Simulation summary

MoSi2(110)/Fe2O3(0001) stack; r2SCAN+rVV10 with HSE06 band edges (remark: this method failed a lab check: a barrier's change between two metals on one substrate); n-type SBH 1.08 eV; p-type SBH 2.36 eV
Hf3Ge2(100)/PrOI(001) stack; r2SCAN+rVV10 with HSE06 band edges (remark: this method failed a lab check: a barrier's change between two metals on one substrate; 4f levels left out); n-type SBH 0.75 eV; p-type SBH 3.57 eV
LaCd(100)/Sr2TiO4(001) stack; r2SCAN+rVV10 with HSE06 band edges (remark: this method failed a lab check: a barrier's change between two metals on one substrate); n-type SBH -0.09 eV; p-type SBH 3.63 eV
YAg(110)/BaSiO3(001) stack; r2SCAN+rVV10 with HSE06 band edges (remark: this method failed a lab check: a barrier's change between two metals on one substrate); n-type SBH 1.44 eV; p-type SBH 5.02 eV
NiSi contact on GaN(000-1); r2SCAN with HSE06 band edges (remark: this method failed its lab check); n-type SBH -0.38 eV; p-type SBH 3.53 eV
Ag(111) on HfO2(001) (baddeleyite structure); r2SCAN+rVV10 with HSE06 band edges; n-type SBH 1.62 eV
Fm-3m Ir(100) on C2/c Bi2Ti4O11(100); r2SCAN+rVV10 with HSE06 band edges (remark: this method failed a lab check: a barrier's change between two metals on one substrate); n-type SBH 1.07 eV; p-type SBH 2.48 eV
film of Pt(001) on InTaO4(−111); r2SCAN+rVV10 with HSE06 band edges; n-type SBH 2.63 eV